Simulation summary

We ran DFT (PBEsol) on wz-ZnO with a cation-site Be concentration of 8.33% ((0001) film at 0% biaxial strain, one quasi-random Zn44Be4O48 cell, single domain) (remark: not checked against measurements) and found that its elastic constant C11 is 212 GPa, its elastic constant C12 is 124 GPa, its elastic constant C13 is 110 GPa, its elastic constant C33 is 227 GPa and its elastic constant C44 is 40 GPa.
We ran HSE06 hybrid DFT on wurtzite Al0.83Sc0.17N with Lu on 16.7% of the cation sites (stress-free, one quasi-random Al32Sc8Lu8N48 cell, single domain) (remark: not checked against measurements) and found that its elastic constant C11 is 293 GPa, its elastic constant C12 is 144 GPa, its elastic constant C13 is 129 GPa, its elastic constant C33 is 221 GPa and its elastic constant C44 is 97 GPa.
When Pca2₁ HfO₂ with 12.5% Ce on the cation sites ((001) film at +2% biaxial strain, one quasi-random Hf28Ce4O64 cell, single domain, axis 1 the long one and 3 along the polarization as counted from fluorite) is calculated with r2SCAN meta-GGA (remark: not checked against measurements), the elastic constant C11 is 180 GPa, the elastic constant C22 is 357 GPa, the elastic constant C33 is 344 GPa, the elastic constant C23 is 109 GPa, the elastic constant C13 is 48 GPa and the elastic constant C12 is 56 GPa.
When wurtzite AlN with 4.17% Zn and 4.17% Ti on the cation sublattice (stress-free, one quasi-random Al44Zn2Ti2N48 cell, single domain) is calculated with DFT (PBEsol) (remark: not checked against measurements), the elastic constant C11 is 362 GPa, the elastic constant C12 is 138 GPa, the elastic constant C13 is 111 GPa, the elastic constant C33 is 332 GPa and the elastic constant C44 is 105 GPa.
We ran DFT-LDA on Hf₀.₅Zr₀.₅O₂:Ba (Pca2₁, 3.12% cation-site substitution, 1.56% of O sites vacant for charge balance) ((001) film at -3% biaxial strain, one quasi-random Zr16Hf15BaO63 cell, single domain, axis 1 the long one and 3 along the polarization as counted from fluorite) (remark: not checked against measurements) and found that its elastic constant C11 is 463 GPa, its elastic constant C22 is 364 GPa, its elastic constant C33 is 404 GPa, its elastic constant C23 is 149 GPa, its elastic constant C13 is 155 GPa and its elastic constant C12 is 216 GPa.
When wurtzite GaN with Ca on 4.17% of the cation sites and Ta on 2.08% of the cation sites (stress-free, one quasi-random Ga45Ca2TaN48 cell, single domain) is calculated with r2SCAN+rVV10 (remark: not checked against measurements), the elastic constant C11 is 335 GPa, the elastic constant C12 is 134 GPa, the elastic constant C13 is 104 GPa, the elastic constant C33 is 356 GPa and the elastic constant C44 is 88 GPa.
We ran DFT-LDA on polar orthorhombic (Pca21) ZrO2 with Ce on 6.25% of the cation sites ((001) film at +3% biaxial strain, one quasi-random Zr30Ce2O64 cell, single domain, axis 1 the long one and 3 along the polarization as counted from fluorite) (remark: not checked against measurements) and found that its elastic constant C11 is 233 GPa, its elastic constant C22 is 344 GPa, its elastic constant C33 is 315 GPa, its elastic constant C23 is 107 GPa, its elastic constant C13 is 75 GPa and its elastic constant C12 is 66 GPa.
When wurtzite GaN alloyed with Be at 8.33% of the metal sites and O at 8.33% of the non-metal sites (stress-free, one quasi-random Ga44Be4N44O4 cell, single domain) is calculated with DFT-LDA (remark: not checked against measurements), the elastic constant C11 is 346 GPa, the elastic constant C12 is 129 GPa, the elastic constant C13 is 98 GPa, the elastic constant C33 is 398 GPa and the elastic constant C44 is 93 GPa.
When wurtzite Al₀.₆₇Sc₀.₃₃N with Zn on 18.8% of the cation sites and compensating vacancies on 6.25% of the N sites (stress-free, one quasi-random Al23Sc16Zn9N45 cell, single domain) is calculated with r2SCAN meta-GGA (remark: not checked against measurements), the elastic constant C11 is 247 GPa, the elastic constant C12 is 132 GPa, the elastic constant C13 is 111 GPa, the elastic constant C33 is 161 GPa and the elastic constant C44 is 82 GPa.
We ran r2SCAN+rVV10 on wurtzite ZnO with 16.7% Li and 16.7% In on the cation sublattice (stress-free, one quasi-random Zn32Li8In8O48 cell, single domain) (remark: not checked against measurements) and found that its elastic constant C11 is 164 GPa, its elastic constant C12 is 103 GPa, its elastic constant C13 is 92 GPa, its elastic constant C33 is 124 GPa and its elastic constant C44 is 35 GPa.
We ran r2SCAN+rVV10 on Hf₀.₅Zr₀.₅O₂:La (Pca2₁, 6.25% cation-site substitution, 1.56% of O sites vacant for charge balance) ((001) film at -1% biaxial strain, one quasi-random Hf15Zr15La2O63 cell, single domain, axis 1 the long one and 3 along the polarization as counted from fluorite) (remark: not checked against measurements) and found that its elastic constant C11 is 391 GPa, its elastic constant C22 is 366 GPa, its elastic constant C33 is 380 GPa, its elastic constant C23 is 133 GPa, its elastic constant C13 is 126 GPa and its elastic constant C12 is 161 GPa.
We ran DFT (PBEsol) on wurtzite AlN with 8.33% Ga and 8.33% Y on the cation sublattice (stress-free, one quasi-random Al40Ga4Y4N48 cell, single domain) (remark: not checked against measurements) and found that its elastic constant C11 is 329 GPa, its elastic constant C12 is 135 GPa, its elastic constant C13 is 112 GPa, its elastic constant C33 is 309 GPa and its elastic constant C44 is 94 GPa.
We ran DFT-LDA on wurtzite Al0.83Sc0.17N with Y on 4.17% of the cation sites (stress-free, one quasi-random Al38Sc8Y2N48 cell, single domain) (remark: not checked against measurements) and found that its elastic constant C11 is 326 GPa, its elastic constant C12 is 150 GPa, its elastic constant C13 is 132 GPa, its elastic constant C33 is 257 GPa and its elastic constant C44 is 98 GPa.
We ran r2SCAN+rVV10 on wurtzite GaN with Y on 16.7% of the cation sites ((0001) film at -3% biaxial strain, one quasi-random Ga40Y8N48 cell, single domain) (remark: not checked against measurements) and found that its elastic constant C11 is 316 GPa, its elastic constant C12 is 162 GPa, its elastic constant C13 is 127 GPa, its elastic constant C33 is 342 GPa and its elastic constant C44 is 62 GPa.
When wurtzite AlN with Si on 6.25% of the cation sites and compensating vacancies on 2.08% of the cation sites ((0001) film at -2% biaxial strain, one quasi-random Al44Si3N48 cell, single domain) is calculated with DFT (PBEsol) (remark: not checked against measurements), the elastic constant C11 is 402 GPa, the elastic constant C12 is 160 GPa, the elastic constant C13 is 106 GPa, the elastic constant C33 is 399 GPa and the elastic constant C44 is 99 GPa.
We ran DFT-LDA on Hf-doped wurtzite Al₀.₇₅Sc₀.₂₅N with Hf on 12.5% of cation sites and charge-compensating vacancies on 4.17% of cation sites (stress-free, one quasi-random Al28Sc12Hf6N48 cell, single domain) (remark: not checked against measurements) and found that its elastic constant C11 is 284 GPa, its elastic constant C12 is 168 GPa, its elastic constant C13 is 134 GPa, its elastic constant C33 is 171 GPa and its elastic constant C44 is 112 GPa.
We ran DFT (PBEsol) on wurtzite Al0.75Sc0.25N with C on 2.08% of the anion sites and O on 2.08% of the anion sites (stress-free, one quasi-random Al36Sc12CN46O cell, single domain) (remark: not checked against measurements) and found that its elastic constant C11 is 313 GPa, its elastic constant C12 is 149 GPa, its elastic constant C13 is 126 GPa, its elastic constant C33 is 216 GPa and its elastic constant C44 is 101 GPa.
When Gd- and Ta-codoped o-ZrO₂ (Pca2₁), Gd at 12.5% and Ta at 12.5% of the cation sublattice (stress-free, one quasi-random Zr24Gd4Ta4O64 cell, single domain, axis 1 the long one and 3 along the polarization as counted from fluorite) is calculated with DFT-LDA (remark: not checked against measurements), the elastic constant C11 is 369 GPa, the elastic constant C22 is 378 GPa, the elastic constant C33 is 343 GPa, the elastic constant C23 is 129 GPa, the elastic constant C13 is 120 GPa and the elastic constant C12 is 157 GPa.
We ran r2SCAN+rVV10 on wz-ZnO with a cation-site Cd concentration of 25% ((0001) film at -1% biaxial strain, one quasi-random Zn36Cd12O48 cell, single domain) (remark: not checked against measurements) and found that its elastic constant C11 is 186 GPa, its elastic constant C12 is 128 GPa, its elastic constant C13 is 117 GPa, its elastic constant C33 is 204 GPa and its elastic constant C44 is 28 GPa.
We ran DFT-LDA on wurtzite Al₀.₇₅Sc₀.₂₅N alloyed with Mg at 2.08% of the metal sites and O at 2.08% of the non-metal sites (stress-free, one quasi-random Al35Sc12MgN47O cell, single domain) (remark: not checked against measurements) and found that its elastic constant C11 is 321 GPa, its elastic constant C12 is 154 GPa, its elastic constant C13 is 136 GPa, its elastic constant C33 is 223 GPa and its elastic constant C44 is 101 GPa.
When wurtzite AlN with Lu on 8.33% of the cation sites (stress-free, one quasi-random Al44Lu4N48 cell, single domain) is calculated with DFT-LDA (remark: not checked against measurements), the elastic constant C11 is 359 GPa, the elastic constant C12 is 146 GPa, the elastic constant C13 is 122 GPa, the elastic constant C33 is 317 GPa and the elastic constant C44 is 107 GPa.
We ran r2SCAN+rVV10 on wurtzite AlN with 8.33% Mg and 8.33% Zr on the cation sublattice ((0001) film at -2% biaxial strain, one quasi-random Al40Mg4Zr4N48 cell, single domain) (remark: not checked against measurements) and found that its elastic constant C11 is 383 GPa, its elastic constant C12 is 167 GPa, its elastic constant C13 is 120 GPa, its elastic constant C33 is 358 GPa and its elastic constant C44 is 96 GPa.
When wurtzite AlN with 8.33% Mg and 8.33% Si on the cation sublattice ((0001) film at -2% biaxial strain, one quasi-random Al40Mg4Si4N48 cell, single domain) is calculated with r2SCAN+rVV10 (remark: not checked against measurements), the elastic constant C11 is 430 GPa, the elastic constant C12 is 167 GPa, the elastic constant C13 is 109 GPa, the elastic constant C33 is 420 GPa and the elastic constant C44 is 109 GPa.
We ran r2SCAN meta-GGA on HfO₂:Ca (Pca2₁, 6.25% cation-site substitution, 3.12% of O sites vacant for charge balance) ((111) film at 0% biaxial strain, one quasi-random Hf30Ca2O62 cell, single domain, axis 1 the long one and 3 along the polarization as counted from fluorite) (remark: not checked against measurements) and found that its elastic constant C11 is 353 GPa, its elastic constant C22 is 379 GPa, its elastic constant C33 is 385 GPa, its elastic constant C23 is 127 GPa, its elastic constant C13 is 109 GPa and its elastic constant C12 is 138 GPa.
We ran DFT (PBEsol) on Hf₀.₅Zr₀.₅O₂:Ca (Pca2₁, 3.12% cation-site substitution, 1.56% of O sites vacant for charge balance) ((001) film at 0% biaxial strain, one quasi-random Zr16Hf15CaO63 cell, single domain, axis 1 the long one and 3 along the polarization as counted from fluorite) (remark: not checked against measurements) and found that its elastic constant C11 is 363 GPa, its elastic constant C22 is 373 GPa, its elastic constant C33 is 370 GPa, its elastic constant C23 is 127 GPa, its elastic constant C13 is 117 GPa and its elastic constant C12 is 147 GPa.
When polar orthorhombic (Pca21) Hf0.5Zr0.5O2 with Ge on 6.25% of the cation sites and Ti on 6.25% of the cation sites (stress-free, one quasi-random Hf14Zr14Ge2Ti2O64 cell, single domain, axis 1 the long one and 3 along the polarization as counted from fluorite) is calculated with r2SCAN meta-GGA (remark: not checked against measurements), the elastic constant C11 is 178 GPa, the elastic constant C22 is 358 GPa, the elastic constant C33 is 348 GPa, the elastic constant C23 is 110 GPa, the elastic constant C13 is 23 GPa and the elastic constant C12 is 71 GPa.
We ran DFT (PBEsol) on HfO₂:Er (Pca2₁, 6.25% cation-site substitution, 1.56% of O sites vacant for charge balance) ((001) film at 0% biaxial strain, one quasi-random Hf30Er2O63 cell, single domain, axis 1 the long one and 3 along the polarization as counted from fluorite) (remark: not checked against measurements) and found that its elastic constant C11 is 372 GPa, its elastic constant C22 is 381 GPa, its elastic constant C33 is 378 GPa, its elastic constant C23 is 128 GPa, its elastic constant C13 is 118 GPa and its elastic constant C12 is 149 GPa.
We ran DFT-LDA on orthorhombic Pca2_1 HfO₂ with Al and Sc on 6.25% and 6.25% of the cation sites and compensating V_O on 3.12% of the O sites (stress-free, one quasi-random Hf28Al2Sc2O62 cell, single domain, axis 1 the long one and 3 along the polarization as counted from fluorite) (remark: not checked against measurements; the polar phase is strongly distorted) and found that its elastic constant C11 is 344 GPa, its elastic constant C22 is 407 GPa, its elastic constant C33 is 411 GPa, its elastic constant C23 is 142 GPa, its elastic constant C13 is 108 GPa and its elastic constant C12 is 138 GPa.
We ran r2SCAN+rVV10 on O-deficient orthorhombic Pca2_1 Hf₀.₅Zr₀.₅O₂ with uncompensated vacancies on 1.56% of the O sites ((001) film at 0% biaxial strain, one quasi-random Hf16Zr16O63 cell, single domain, axis 1 the long one and 3 along the polarization as counted from fluorite) (remark: not checked against measurements) and found that its elastic constant C11 is 392 GPa, its elastic constant C22 is 396 GPa, its elastic constant C33 is 373 GPa, its elastic constant C23 is 126 GPa, its elastic constant C13 is 115 GPa and its elastic constant C12 is 154 GPa.
We ran DFT-LDA on HfO₂:Ca (Pca2₁, 3.12% cation-site substitution, 1.56% of O sites vacant for charge balance) ((001) film at +3% biaxial strain, one quasi-random Hf31CaO63 cell, single domain, axis 1 the long one and 3 along the polarization as counted from fluorite) (remark: not checked against measurements) and found that its elastic constant C11 is 239 GPa, its elastic constant C22 is 355 GPa, its elastic constant C33 is 338 GPa, its elastic constant C23 is 105 GPa, its elastic constant C13 is 73 GPa and its elastic constant C12 is 63 GPa.
When wz-AlN with a cation-site Gd concentration of 33.3% ((0001) film at +2% biaxial strain, one quasi-random Al32Gd16N48 cell, single domain) is calculated with r2SCAN+rVV10 (remark: not checked against measurements), the elastic constant C11 is 231 GPa, the elastic constant C12 is 114 GPa, the elastic constant C13 is 111 GPa, the elastic constant C33 is 220 GPa and the elastic constant C44 is 79 GPa.
When polar orthorhombic (Pca21) HfO2 with Gd on 6.25% of the cation sites and Ta on 6.25% of the cation sites (stress-free, one quasi-random Hf28Gd2Ta2O64 cell, single domain, axis 1 the long one and 3 along the polarization as counted from fluorite) is calculated with DFT (PBEsol) (remark: not checked against measurements), the elastic constant C11 is 375 GPa, the elastic constant C22 is 389 GPa, the elastic constant C33 is 376 GPa, the elastic constant C23 is 130 GPa, the elastic constant C13 is 116 GPa and the elastic constant C12 is 149 GPa.